wurtzite Zn₀.₆₇Mg₀.₃₃O with substitutional Na on 8.33% of cations, charge-compensated by O vacancies on 4.17% of the O sublattice, zero pressure, one Zn₂₈Mg₁₆Na₄O₄₆ SQS, single-domain state by PBEsol (remark: not checked against measurements) => elastic stiffness coefficient c11 (Voigt notation) 158 GPa, elastic stiffness coefficient c12 (Voigt notation) 92 GPa, elastic stiffness coefficient c13 (Voigt notation) 80 GPa, elastic stiffness coefficient c33 (Voigt notation) 146 GPa, elastic stiffness coefficient c44 (Voigt notation) 34 GPa
ZrO₂:Nd (Pca2₁, 6.25% cation-site substitution, 1.56% of O sites vacant for charge balance), film orientation (111), biaxial strain -2%, alloy model: one Zr₃₀Nd₂O₆₃ SQS, domain state: single, tensor axes: 1 = long axis, 3 = P direction from the fluorite reference by LDA (remark: not checked against measurements) => elastic stiffness coefficient c11 (Voigt notation) 303 GPa, elastic stiffness coefficient c22 (Voigt notation) 420 GPa, elastic stiffness coefficient c33 (Voigt notation) 399 GPa, elastic stiffness coefficient c23 (Voigt notation) 156 GPa, elastic stiffness coefficient c13 (Voigt notation) 121 GPa, elastic stiffness coefficient c12 (Voigt notation) 179 GPa
Pca2₁ ZrO₂ with Y on 6.25% and Mo on 3.12% of the cation sites, fully relaxed (zero stress), one Zr₂₉Y₂MoO₆₄ SQS realization, single ferroelectric domain, Voigt axes 1 ∥ long lattice vector and 3 ∥ P counted from fluorite by LDA (remark: not checked against measurements) => elastic stiffness coefficient c11 (Voigt notation) 380 GPa, elastic stiffness coefficient c22 (Voigt notation) 379 GPa, elastic stiffness coefficient c33 (Voigt notation) 360 GPa, elastic stiffness coefficient c23 (Voigt notation) 129 GPa, elastic stiffness coefficient c13 (Voigt notation) 123 GPa, elastic stiffness coefficient c12 (Voigt notation) 156 GPa
polar orthorhombic (Pca21) Hf0.5Zr0.5O2 with La on 12.5% of the cation sites and Mo on 6.25% of the cation sites, stress-free, one quasi-random Hf13Zr13La4Mo2O64 cell, single domain, axis 1 the long one and 3 along the polarization as counted from fluorite by LDA (remark: not checked against measurements) => elastic stiffness coefficient c11 (Voigt notation) 298 GPa, elastic stiffness coefficient c22 (Voigt notation) 330 GPa, elastic stiffness coefficient c33 (Voigt notation) 347 GPa, elastic stiffness coefficient c23 (Voigt notation) 137 GPa, elastic stiffness coefficient c13 (Voigt notation) 117 GPa, elastic stiffness coefficient c12 (Voigt notation) 122 GPa
polar orthorhombic ZrO₂ (space group Pca2_1) with 6.25% of the cations replaced by Sc and 3.12% of the anions replaced by Cl, fully relaxed (zero stress), one Zr₃₀Sc₂O₆₂Cl₂ SQS realization, single ferroelectric domain, Voigt axes 1 ∥ long lattice vector and 3 ∥ P counted from fluorite by r2SCAN+rVV10 (remark: not checked against measurements) => elastic stiffness coefficient c11 (Voigt notation) 358 GPa, elastic stiffness coefficient c22 (Voigt notation) 362 GPa, elastic stiffness coefficient c33 (Voigt notation) 344 GPa, elastic stiffness coefficient c23 (Voigt notation) 115 GPa, elastic stiffness coefficient c13 (Voigt notation) 96 GPa, elastic stiffness coefficient c12 (Voigt notation) 139 GPa
wz-ZnO alloyed with S at an anion fraction of 8.33%, variable-cell relaxation to zero stress, Zn₄₈O₄₄S₄ supercell, single-domain state by LDA (remark: not checked against measurements) => elastic stiffness coefficient c11 (Voigt notation) 208 GPa, elastic stiffness coefficient c12 (Voigt notation) 127 GPa, elastic stiffness coefficient c13 (Voigt notation) 115 GPa, elastic stiffness coefficient c33 (Voigt notation) 231 GPa, elastic stiffness coefficient c44 (Voigt notation) 37 GPa
Pca2₁ ZrO₂ with Ba on 6.25% and Nb on 12.5% of the cation sites, fully relaxed (zero stress), one Zr₂₆Nb₄Ba₂O₆₄ SQS realization, single ferroelectric domain, Voigt axes 1 ∥ long lattice vector and 3 ∥ P counted from fluorite by LDA (remark: not checked against measurements) => elastic stiffness coefficient c11 (Voigt notation) 344 GPa, elastic stiffness coefficient c22 (Voigt notation) 336 GPa, elastic stiffness coefficient c33 (Voigt notation) 324 GPa, elastic stiffness coefficient c23 (Voigt notation) 121 GPa, elastic stiffness coefficient c13 (Voigt notation) 112 GPa, elastic stiffness coefficient c12 (Voigt notation) 145 GPa
polar orthorhombic (Pca21) Hf0.5Zr0.5O2 with Si on 6.25% of the cation sites and Ce on 6.25% of the cation sites, stress-free, one quasi-random Hf14Zr14Si2Ce2O64 cell, single domain, axis 1 the long one and 3 along the polarization as counted from fluorite by r2SCAN+rVV10 (remark: not checked against measurements) => elastic stiffness coefficient c11 (Voigt notation) 301 GPa, elastic stiffness coefficient c22 (Voigt notation) 342 GPa, elastic stiffness coefficient c33 (Voigt notation) 347 GPa, elastic stiffness coefficient c23 (Voigt notation) 116 GPa, elastic stiffness coefficient c13 (Voigt notation) 102 GPa, elastic stiffness coefficient c12 (Voigt notation) 118 GPa
Pca2₁ ZrO₂ with Si on 3.12% and Sn on 3.12% of the cation sites, fully relaxed (zero stress), one Zr₃₀SiSnO₆₄ SQS realization, single ferroelectric domain, Voigt axes 1 ∥ long lattice vector and 3 ∥ P counted from fluorite by LDA (remark: not checked against measurements) => elastic stiffness coefficient c11 (Voigt notation) 346 GPa, elastic stiffness coefficient c22 (Voigt notation) 375 GPa, elastic stiffness coefficient c33 (Voigt notation) 370 GPa, elastic stiffness coefficient c23 (Voigt notation) 131 GPa, elastic stiffness coefficient c13 (Voigt notation) 111 GPa, elastic stiffness coefficient c12 (Voigt notation) 137 GPa
Pca2₁ ZrO₂ with Sc on 12.5% and Mo on 6.25% of the cation sites, fully relaxed (zero stress), one Zr₂₆Sc₄Mo₂O₆₄ SQS realization, single ferroelectric domain, Voigt axes 1 ∥ long lattice vector and 3 ∥ P counted from fluorite by HSE06 (remark: not checked against measurements) => elastic stiffness coefficient c11 (Voigt notation) 235 GPa, elastic stiffness coefficient c22 (Voigt notation) 347 GPa, elastic stiffness coefficient c33 (Voigt notation) 351 GPa, elastic stiffness coefficient c23 (Voigt notation) 104 GPa, elastic stiffness coefficient c13 (Voigt notation) 50 GPa, elastic stiffness coefficient c12 (Voigt notation) 86 GPa
carbon-doped polar orthorhombic ZrO₂ (space group Pca2_1), C on 1.56% of anion sites, compensating V_O on 1.56% of O sites, 0 GPa, relaxed Zr₃₂CO₆₂ supercell, single domain, 1-axis on the long axis, 3-axis on the polarization vector as defined from cubic fluorite by r2SCAN+rVV10 (remark: not checked against measurements) => elastic stiffness coefficient c11 (Voigt notation) 360 GPa, elastic stiffness coefficient c22 (Voigt notation) 402 GPa, elastic stiffness coefficient c33 (Voigt notation) 399 GPa, elastic stiffness coefficient c23 (Voigt notation) 136 GPa, elastic stiffness coefficient c13 (Voigt notation) 114 GPa, elastic stiffness coefficient c12 (Voigt notation) 144 GPa
polar orthorhombic (Pca21) HfO2 with Tb on 6.25% of the cation sites and compensating vacancies on 1.56% of the O sites, stress-free, one quasi-random Hf30Tb2O63 cell, single domain, axis 1 the long one and 3 along the polarization as counted from fluorite by PBEsol (remark: not checked against measurements) => elastic stiffness coefficient c11 (Voigt notation) 369 GPa, elastic stiffness coefficient c22 (Voigt notation) 378 GPa, elastic stiffness coefficient c33 (Voigt notation) 373 GPa, elastic stiffness coefficient c23 (Voigt notation) 127 GPa, elastic stiffness coefficient c13 (Voigt notation) 117 GPa, elastic stiffness coefficient c12 (Voigt notation) 148 GPa
Pca2_1 HfO₂:(La,Y) with 3.12% La and 3.12% Y on the cation sublattice and 1.56% charge-compensating V_O on the O sublattice, fully relaxed (zero stress), one Hf₃₀LaYO₆₃ SQS realization, single ferroelectric domain, Voigt axes 1 ∥ long lattice vector and 3 ∥ P counted from fluorite by PBEsol (remark: not checked against measurements) => elastic stiffness coefficient c11 (Voigt notation) 369 GPa, elastic stiffness coefficient c22 (Voigt notation) 367 GPa, elastic stiffness coefficient c33 (Voigt notation) 366 GPa, elastic stiffness coefficient c23 (Voigt notation) 121 GPa, elastic stiffness coefficient c13 (Voigt notation) 114 GPa, elastic stiffness coefficient c12 (Voigt notation) 144 GPa
Pca2_1 Hf₀.₅Zr₀.₅O₂:(La,Y) with 6.25% La and 6.25% Y on the cation sublattice and 3.12% charge-compensating V_O on the O sublattice, fully relaxed (zero stress), one Hf₁₄Zr₁₄La₂Y₂O₆₂ SQS realization, single ferroelectric domain, Voigt axes 1 ∥ long lattice vector and 3 ∥ P counted from fluorite by r2SCAN (remark: not checked against measurements) => elastic stiffness coefficient c11 (Voigt notation) 313 GPa, elastic stiffness coefficient c22 (Voigt notation) 362 GPa, elastic stiffness coefficient c33 (Voigt notation) 369 GPa, elastic stiffness coefficient c23 (Voigt notation) 130 GPa, elastic stiffness coefficient c13 (Voigt notation) 110 GPa, elastic stiffness coefficient c12 (Voigt notation) 130 GPa
polar orthorhombic Hf₀.₅Zr₀.₅O₂ (space group Pca2_1) with 3.12% of the cations replaced by Y and 1.56% of the anions replaced by F, fully relaxed (zero stress), one Zr₁₆Hf₁₅YO₆₃F SQS realization, single ferroelectric domain, Voigt axes 1 ∥ long lattice vector and 3 ∥ P counted from fluorite by PBEsol (remark: not checked against measurements) => elastic stiffness coefficient c11 (Voigt notation) 372 GPa, elastic stiffness coefficient c22 (Voigt notation) 382 GPa, elastic stiffness coefficient c33 (Voigt notation) 372 GPa, elastic stiffness coefficient c23 (Voigt notation) 128 GPa, elastic stiffness coefficient c13 (Voigt notation) 115 GPa, elastic stiffness coefficient c12 (Voigt notation) 148 GPa
wurtzite ZnO alloyed with Ca at 25% of the cation sites, (0001) monodomain film, in-plane biaxial strain -2%, a single quasi-random Zn₃₆Ca₁₂O₄₈ configuration by PBEsol (remark: not checked against measurements) => elastic stiffness coefficient c11 (Voigt notation) 167 GPa, elastic stiffness coefficient c12 (Voigt notation) 111 GPa, elastic stiffness coefficient c13 (Voigt notation) 101 GPa, elastic stiffness coefficient c33 (Voigt notation) 169 GPa, elastic stiffness coefficient c44 (Voigt notation) 26 GPa